First-principles data

Task: estimate the r2SCAN+rVV10 result for wurtzite GaN alloyed with Li and P at 12.5% and 12.5% of the cation sites, respectively (zero pressure, one Ga36Li6P6N48 SQS, single-domain state).
Answer: clamped-ion piezoelectric constant e33 -0.73 C/m², internal-strain part of the piezoelectric constant e33 1.11 C/m² and clamped-ion elastic constant C33 443 GPa

Task: estimate the r2SCAN+rVV10 result for a freestanding ZrO2 membrane with (110) faces and 12 cation layers, derived from the polar oIII polymorph (Pca2_1) (polar c axis, bare surfaces) (remark: not checked against measurements).
Answer: surface stress along the cell's 5.08 Å edge (positive if tensile) -2.26 N/m, surface stress perpendicular to the cell's 5.08 Å edge (positive if tensile) 0.81 N/m and magnitude of the shear surface stress along the cell's 5.08 Å edge 0.02 N/m

Task: estimate the r2SCAN+rVV10 result for layered hexagonal (flat-constrained) Al0.75Sc0.25N anion-doped with O on 12.5% of anion sites and charge-compensated by vacancies on 4.17% of cation sites (relaxed lattice parameters and positions (zero stress), one Al34Sc12N42O6 SQS, no configurational averaging).
Answer: volume per cation site 21.13 Å³ and c/a ratio 1.240

Task: estimate the r2SCAN with half a core hole result for an O atom (neighbours In at 2.12 Å (which has 6 O), In at 2.17 Å (5 O), In at 2.26 Å (6 O), In at 2.27 Å (5 O); 2.76 Å from the defect) at an O vacancy (charge +2; the missing O was bonded to 2 In and 1 Ga; nearest metals In at 2.4 Å, In at 2.5 Å, Ga at 3.0 Å, In at 3.2 Å and Ga at 3.4 Å) in amorphous oxide of In and Ga in the atomic ratio 3:1 (1 eV smearing, energy calibration from the experimental ZnO peak position) (remark: such values missed their lab check; a learned potential made the glass).
Answer: onset of the O K-edge absorption (where the cross-section reaches 0.25 Mb) 531.19 eV, centroid of the O K-edge absorption (over 528 to 548 eV) 538.30 eV, peak energy of the O K-edge absorption (1st of 2 peaks) 533.2 eV and peak energy of the O K-edge absorption (2nd of 2 peaks) 539.3 eV

Task: estimate the harmonic transition-state theory on r2SCAN+rVV10//rev-vdW-DF2 result for the reaction MoO2Cl2* + Al* → MoO2Cl* + AlCl* on the Mo(110) surface (remark: the same calculation in rev-vdW-DF2 missed its lab check on barriers; the barrier may be too low, as DFT didn't follow the whole path).
Answer: log10 of the forward rate constant in s⁻¹ (200 °C, per site at unit coverages) 3.2, log10 of the forward rate constant in s⁻¹ (300 °C, per site at unit coverages) 4.8, log10 of the forward rate constant in s⁻¹ (400 °C, per site at unit coverages) 6.0 and log10 of the backward rate constant in s⁻¹ (300 °C, per site at unit coverages) 3.4

Q: What does r2SCAN-D4/SMD//B3LYP-D4 give for neutral Si–Sn bond hydrolysis in SiF3–SnH3 (SiGeSn cluster model) in water (extra explicit H2O: 3, medium: pure water, mechanism: associative) (remark: this method missed its lab check)?
A: The Gibbs energy of the reactant complex relative to the separated reactants (25 °C) is 21.1 kJ/mol, the Gibbs energy of the first transition state relative to the separated reactants (Si-O forms, 25 °C) is 26.4 kJ/mol, the Gibbs energy of the first intermediate relative to the separated reactants (adduct, 25 °C) is 14.0 kJ/mol, the Gibbs energy of the second intermediate relative to the separated reactants (adduct, 25 °C) is 8.1 kJ/mol, the Gibbs energy of the third transition state relative to the separated reactants (Si-Sn breaks, 25 °C) is 39.1 kJ/mol and the Gibbs energy of the third intermediate relative to the separated reactants (with the bond broken and a new group on the center, 25 °C) is 8.8 kJ/mol.

Q: What does ωB97M-V//ωB97X-D3(BJ) give for the loss of one Se atom from Se(CF3) to give CF3 in the gas phase (remark: not checked against measurements)?
A: The bond dissociation energy at 0 K is 2.68 eV.

Q: What does scalar-relativistic ωB97M-V give for an isolated pair of neutral H and Ir atoms (lowest electronic state found, head-on collision, by centre-of-mass energy) (remark: not checked against measurements; lacks spin-orbit coupling, which matters here)?
A: The distance of closest approach (at 1 eV) is 1.105 Å, the distance of closest approach (at 3 eV) is 1.044 Å, the distance of closest approach (at 10 eV) is 0.915 Å, the distance of closest approach (at 30 eV) is 0.746 Å and the distance of closest approach (at 100 eV) is 0.544 Å.

Task: estimate the LAK on r2SCAN geometries result for an O atom (bonded to 1 In, 1 Ga and 1 Zn; 2.71 Å from the defect) at an O vacancy holding two H (charge 0; as two H on metals; the missing O was bonded to 1 In, 1 Ga and 1 Zn; nearest metals Ga at 1.9 Å, Zn at 2.3 Å, In at 2.5 Å, Ga at 2.8 Å and Ga at 3.1 Å) in amorphous InGaZnO4 (a-InGaZnO4) (remark: such values missed their lab check; a learned potential made the glass; includes a lasting rearrangement of the glass).
Answer: quadrupole coupling C_Q of ¹⁷O 5.62 MHz

Task: estimate the r2SCAN+rVV10 result for an originally pristine β-phase Si3N4(10-10) surface that has adsorbed 3.0 HCl per square nanometer (lateral cell area of 1.32 nm²) (remark: a rebuilt layer, which a real surface needn't reach; from a provisional projection).
Answer: mean Cl-Si ICOHP (added Cl bonded to 1 Si) -7.66 eV and mean Cl-Si bond order ICOBI (added Cl bonded to 1 Si) 0.87

Q: What does r2SCAN meta-GGA give for lanthanum-doped wurtzite GaN (33.3% of cation sites) ((0001) film, +3% biaxial strain, one Ga32La16N48 SQS) (remark: the same calculation in HSE06 missed its lab check)?
A: The calculated band gap (counting any defect levels) is 1.48 eV.

Task: estimate the ωB97M-V/SMD//B3LYP-D4 result for the 2nd intermediate of Ga-As scission in GaAs wet etching (etchant H3PO4, water solvent, cluster model GaCl2(H2O)-AsH2) (3 further explicit waters, etchant at 1 mol/L, a path on which the metal first binds the new group; at this point: with the bond whole and a new group other than water on the metal).
Answer: Ga-As Wiberg bond order (bond to the leaving group) 0.75, intrinsic atomic orbital charge on the central Ga 0.86 e and intrinsic atomic orbital charge on the leaving As 0.44 e

Task: estimate the optB88-vdW//rev-vdW-DF2 result for NbAl3(103) (#139) (outer planes as cut: Al/Al/Nb/Al at depths of 0.0/0.6/1.2/1.7 Å, axes: 3.8 × 3.8 × 8.6 Å) (remark: not checked against measurements).
Answer: work function 4.52 eV

Q: What does HSE06 on r2SCAN+rVV10 geometries give for polar orthorhombic HfO2 (space group 29) with a cation-site Te fraction of 6.25% (unstressed, a single quasi-random Hf30Te2O64 supercell, uniform P reversal in which polar and spacer layers trade places)?
A: The calculated band gap (at the transition state) is 4.79 eV.

Q: What does RPBE ΔSCF on r2SCAN+rVV10 geometries give for a surface Ti atom (bonded to 7 Si, and to N of the adsorbate; 0.2 Å above the adsorbate-free surface's top heavy atom) beside intact adsorbed SiMe3(NMe2) on clean C54 TiSi2(001) surface (surface coverage 0.64 nm⁻²) (remark: its lab check passed, but had no case like this; the thin slab distorts; the surface is metastable, as it has a lower form; a bond of the surface opens)?
A: The core-level Ti 2p3/2 binding-energy shift (relative to the substrate's own line) is 0.72 eV.

Task: estimate the CCSD(T)//ωB97X-D3(BJ) result for the gas-phase dissociative ionization e⁻ + LaCl2(NMe2) → LaCl2⁺ + NMe2 + 2 e⁻ (remark: not checked against measurements).
Answer: thermochemical threshold energy at 0 K 9.75 eV

Task: estimate the r2SCAN meta-GGA result for In-doped wurtzite AlN with In on 8.33% of cation sites, confined to alternate (0001) planes (Al44In4N48 supercell, cell relaxed to zero stress, no domain walls) (remark: the same calculation in r2SCAN+rVV10 missed its lab check).
Answer: piezoelectric constant d33 4.9 pm/V, piezoelectric constant d31 -2.1 pm/V, piezoelectric constant d15 -2.8 pm/V and piezoelectric constant d33,f of a clamped film (along c) 3.69 pm/V

Task: estimate the r2SCAN with HSE06 band edges result for a Nb-for-Al substitution in α-Al2O3 (chemical potentials referenced to the elemental phases) (remark: not checked against measurements).
Answer: formation energy with Fermi level in mid gap 4.04 eV and most stable charge with Fermi level in mid gap 1 e

Task: estimate the harmonic transition-state theory on optB88-vdW//rev-vdW-DF2 result for dissociation of adsorbed CCN into adsorbed C2 and an adsorbed N atom on Si-terminated IrSi(011) (axes b < a < c) (remark: the same calculation in rev-vdW-DF2 missed its lab check on barriers; a much lower path may exist).
Answer: log10 of the forward rate constant in s⁻¹ (200 °C) -15.6, log10 of the forward rate constant in s⁻¹ (300 °C) -10.7, log10 of the forward rate constant in s⁻¹ (400 °C) -7.1 and log10 of the backward rate constant in s⁻¹ (300 °C, per site at unit coverages) 0.6

Task: estimate the ωB97M-V//ωB97X-D3(BJ) result for the gas-phase silylation Ru(dmpd)2 + SiH4 → Ru(SiH3)(dmpd) + Hdmpd (Hdmpd: 2,4-dimethyl-1,3-pentadiene, dmpd: 2,4-dimethylpentadienyl).
Answer: Eckart tunneling factor at the highest transition state (100 °C) 1, Eckart tunneling factor at the highest transition state (200 °C) 1, Eckart tunneling factor at the highest transition state (300 °C) 1 and Eckart tunneling factor at the highest transition state (400 °C) 1

Q: What does rev-vdW-DF2 give for a parallel bilayer van der Waals heterostructure of HfS2 on ZrS2 undergoing interlayer sliding from AbC AbC to AbC BcA (sites labeled bottom to top, uppercase for anions and lowercase for cations, strained to the same lattice parameter) (remark: not checked against measurements)?
A: The lattice constant is 3.637 Å, the change in the electrostatic potential step (vacuum above minus below) is -19.0 mV and the switchable 2D polarization (half the magnitude of the change in the vertical dipole per area) is 0.084 pC/m.

Q: What does RPBE give for the Nb vacancy on Si-terminated C40 NbSi2(10-11) (unreconstructed surface) (remark: the same calculation in r2SCAN missed its lab check on pure metals' adatoms; its lowest form is Si vacancy plus Nb vacancy plus Si adatom; a lower path may exist; may depend on the cell's size; may not be converged with the cell's size; uses lower magnetic states in which it wasn't relaxed; another, rearranged cut of this plane is lower; this ideal face wouldn't be stable in equilibrium)?
A: The migration barrier (along [010]) is 3.64 eV, the activation energy of diffusion, formation plus migration (along [010], stoichiometric crystal at 300 °C) is 3.87 eV, the migration barrier counted from the lowest metastable state on its path (along [010]) is 2.73 eV and the saddle-point energy relative to the unreconstructed defect (along [010]) is 2.91 eV.

Q: What does ωB97M(2)//PBE0-D3(BJ) give for the gas-phase reaction As(SMe)3 → As(SMe)2 + SMe (remark: not checked against measurements)?
A: The bond dissociation enthalpy at 298 K is 242.5 kJ/mol.

Task: estimate the DD-r2SCAN result for a vacant O site in baddeleyite-type HfO2 (O site, CN = 3 (Hf), d_avg = 2.08 Å, M = 0 μB (q = +2), 1 μB (q = +1)).
Answer: mass-weighted displacement ΔQ between the charge states (+2/+1) 3.66 amu^½ Å and largest displacement of an atom between the charge states (+2/+1) 0.22 Å